Computed values

At the r2SCAN level, Mn2RuRh in P4/mmm, No. 123 shows a plasma energy ħω_p of 4.40 eV, a Fermi-surface rms average of vF of 4.16 ×10⁵ m/s, a λ × ρ0 of 12.2 ×10⁻¹⁶ Ω m², a minimum unscreened plasma frequency of 4.16 eV, a maximum plasma energy ħω_p of 4.85 eV and a figure of merit ρλ along the optimal transport axis of 10.2 ×10⁻¹⁶ Ω m².
At the r2SCAN level, ScMn6Al6 in Imm2, No. 44 shows a plasma energy ħω_p of 1.90 eV, a Fermi-surface rms average of vF of 2.10 ×10⁵ m/s, a λ × ρ0 of 31.3 ×10⁻¹⁶ Ω m², a minimum unscreened plasma frequency of 1.63 eV, a maximum plasma energy ħω_p of 2.28 eV and a figure of merit ρλ along the optimal transport axis of 21.6 ×10⁻¹⁶ Ω m².
According to r2SCAN, Mg2Ag5Al in Pbam, No. 55 has a plasma energy ħω_p of 7.21 eV, a Fermi-surface rms average of vF of 11.5 ×10⁵ m/s, a λ × ρ0 of 11.4 ×10⁻¹⁶ Ω m², a minimum unscreened plasma frequency of 6.96 eV, a maximum plasma energy ħω_p of 7.56 eV and a figure of merit ρλ along the optimal transport axis of 10.6 ×10⁻¹⁶ Ω m².
According to r2SCAN, Ca2MgPd in P4/mmm, No. 123 has a plasma energy ħω_p of 5.36 eV, a Fermi-surface rms average of vF of 6.46 ×10⁵ m/s, a λ × ρ0 of 12.5 ×10⁻¹⁶ Ω m², a minimum unscreened plasma frequency of 5.26 eV, a maximum plasma energy ħω_p of 5.54 eV and a figure of merit ρλ along the optimal transport axis of 10.6 ×10⁻¹⁶ Ω m².
According to r2SCAN, Zr6AgAu in Pm-3, No. 200 has a plasma energy ħω_p of 3.68 eV, a Fermi-surface rms average of vF of 3.07 ×10⁵ m/s and a λ × ρ0 of 12.6 ×10⁻¹⁶ Ω m².
According to r2SCAN, Sr2Pt3AgIn4 in P-4m2 has a plasma energy ħω_p of 4.54 eV, a Fermi-surface rms average of vF of 6.29 ×10⁵ m/s, a λ × ρ0 of 15.6 ×10⁻¹⁶ Ω m², a minimum unscreened plasma frequency of 3.59 eV, a maximum plasma energy ħω_p of 4.95 eV and a figure of merit ρλ along the optimal transport axis of 12.9 ×10⁻¹⁶ Ω m².
According to r2SCAN, YPdSn2 in P4/nmm, No. 129 has a plasma energy ħω_p of 5.23 eV, a Fermi-surface rms average of vF of 7.27 ×10⁵ m/s, a λ × ρ0 of 13.8 ×10⁻¹⁶ Ω m², a minimum unscreened plasma frequency of 4.12 eV, a maximum plasma energy ħω_p of 5.70 eV and a figure of merit ρλ along the optimal transport axis of 11.8 ×10⁻¹⁶ Ω m².
At the r²SCAN+rVV10 level, RuIrBi6 in C2/m, No. 12 shows a plasma energy ħω_p of 2.25 eV, a Fermi-surface rms average of vF of 2.38 ×10⁵ m/s, a λ × ρ0 of 27.1 ×10⁻¹⁶ Ω m², a minimum unscreened plasma frequency of 2.20 eV, a maximum plasma energy ħω_p of 2.34 eV and a figure of merit ρλ along the optimal transport axis of 25.1 ×10⁻¹⁶ Ω m².
At the r2SCAN level, CuInGa in F-43m, No. 216 shows a plasma energy ħω_p of 8.78 eV, a Fermi-surface rms average of vF of 13.2 ×10⁵ m/s and a λ × ρ0 of 8.61 ×10⁻¹⁶ Ω m².
At the r2SCAN level, TaRhP in P-62m, No. 189 shows a plasma energy ħω_p of 2.23 eV, a Fermi-surface rms average of vF of 2.73 ×10⁵ m/s, a λ × ρ0 of 30.5 ×10⁻¹⁶ Ω m², a minimum unscreened plasma frequency of 1.98 eV, a maximum plasma energy ħω_p of 2.65 eV and a figure of merit ρλ along the optimal transport axis of 23.1 ×10⁻¹⁶ Ω m².
At the r2SCAN level, La3ZrAl8 in R3m, No. 160 shows a plasma energy ħω_p of 2.24 eV, a Fermi-surface rms average of vF of 2.78 ×10⁵ m/s, a λ × ρ0 of 29.7 ×10⁻¹⁶ Ω m², a minimum unscreened plasma frequency of 1.99 eV, a maximum plasma energy ħω_p of 2.35 eV and a figure of merit ρλ along the optimal transport axis of 26.4 ×10⁻¹⁶ Ω m².
According to r2SCAN, Sr2AuGa2 in C2/m, No. 12 has a plasma energy ħω_p of 2.87 eV, a Fermi-surface rms average of vF of 4.02 ×10⁵ m/s, a λ × ρ0 of 26.8 ×10⁻¹⁶ Ω m², a minimum unscreened plasma frequency of 1.69 eV, a maximum plasma energy ħω_p of 3.85 eV and a figure of merit ρλ along the optimal transport axis of 16.0 ×10⁻¹⁶ Ω m².
According to r2SCAN, Mg4WRh5 in P4/mmm, No. 123 has a plasma energy ħω_p of 5.11 eV, a Fermi-surface rms average of vF of 5.31 ×10⁵ m/s, a λ × ρ0 of 10.5 ×10⁻¹⁶ Ω m², a minimum unscreened plasma frequency of 3.65 eV, a maximum plasma energy ħω_p of 5.70 eV and a figure of merit ρλ along the optimal transport axis of 8.41 ×10⁻¹⁶ Ω m².
According to r2SCAN, Nb2Rh6B in Fm-3m, No. 225 has a plasma energy ħω_p of 3.33 eV, a Fermi-surface rms average of vF of 3.25 ×10⁵ m/s and a λ × ρ0 of 15.6 ×10⁻¹⁶ Ω m².
According to r2SCAN, Sr5RhAu2 in C2/c has a plasma energy ħω_p of 1.87 eV, a Fermi-surface rms average of vF of 2.78 ×10⁵ m/s, a λ × ρ0 of 43.2 ×10⁻¹⁶ Ω m², a minimum unscreened plasma frequency of 1.62 eV, a maximum plasma energy ħω_p of 2.02 eV and a figure of merit ρλ along the optimal transport axis of 39.1 ×10⁻¹⁶ Ω m².
At the r2SCAN level, Y3RhSe2 in Immm shows a plasma energy ħω_p of 2.46 eV, a Fermi-surface rms average of vF of 3.33 ×10⁵ m/s, a λ × ρ0 of 29.9 ×10⁻¹⁶ Ω m², a minimum unscreened plasma frequency of 1.99 eV, a maximum plasma energy ħω_p of 3.10 eV and a figure of merit ρλ along the optimal transport axis of 21.8 ×10⁻¹⁶ Ω m².